Computed values

Calculations on Sb substituting for Te (site 2 of 4) in Hg2ZnSTe2 in Cm (1 in 12) with r2SCAN (remark: doubtful) yield a net spin moment of the cell of 0.250 μB and a largest spin moment on one atom of 0.047 μB. With rev-vdW-DF2, we obtain for neutral Ba_i in Pd9SrBa2 in C2/m (36-atom simulation cell, with respect to the elemental phases) (remark: doubtful: it includes the strain energy of another functional's geometry) a defect formation energy of 2.76 eV. With PBEsol, we obtain for a neutral S-on-Se antisite (site 3 of 3) in Cd5ZnS3Se3 in P3m1 (36-atom cell) (remark: doubtful) a theoretical widest gap near the Fermi level of 0.610 eV. With PBEsol, we obtain for CuPd2Sc3 in P-3m1 a lowest optical phonon at the zone centre (negative if imaginary) of 61.49 cm⁻¹. Calculations on P_Ge (site 4 of 5) in SnGe9 in Cm (1 of 27 replaced) with GFN1-xTB (tight binding) yield a density of states within about 0.4 eV of the Fermi level of 0.197 states/eV per atom. Calculations on the (010) surface of Cs2Cd2SnTe4 in C2/m (4.6 Å film) with MS-PBEl (remark: doubtful: it includes the strain energy of another functional's geometry) yield a surface energy of 0.16 J/m2. With optPBE-vdW, we obtain for MoK2Cl4Br2 in C2/m a net moment of 0.22 μB/atom. With r2SCAN, we obtain for ScAlCl6 in R3 a theoretical band gap of 4.23 eV. With OFR2, we obtain for Ir_Co in CoLa4Mg in F-43m (1 of 4 replaced) a density of states within about 0.4 eV of the Fermi level of 1.127 states/eV per atom. With sX-LDA, we obtain for the Y2CaAs2(100) surface in P4/mbm (7.8 Å thick layer) (remark: doubtful: this k-mesh is coarse for a metal) an ionization energy of 3.60 eV. Calculations on the ZnAgZr4(101) surface in P4/mmm (9.4 Å thick layer) with PBEsol yield a density of states within about 0.2 eV of the Fermi level of 1.075 states/eV per atom. With rVV10, we obtain for the Ir3Nb2Mg(110) surface in P4/mmm (8.2 Å thick layer) a work function of 4.63 eV. With BEEF-vdW, we obtain for neutral Nb_Ti in SnVNbTi in F-43m (32-atom simulation cell, with respect to the elemental phases) (remark: doubtful: it includes the strain energy of another functional's geometry) a defect formation energy of 0.74 eV. Calculations on Sn_Ga (site 4 of 4) in Ga4In2P5Sb in Cm (1 of 12 replaced) with HSE06 (remark: doubtful: it includes the strain energy of another functional's geometry) yield a substitution energy of 1.85 eV. With r2SCAN, we obtain for neutral V_Ba (next to 10 Au and 2 Cu) in CuAu3Ba2 in Fmmm (36-atom simulation cell, with respect to the elemental phases) a defect formation energy of 3.18 eV. Calculations on a neutral Ga vacancy in Nb3GaC in Cmcm (30-atom cell, from the pure elements) with PBEsol yield a defect formation energy of 3.31 eV.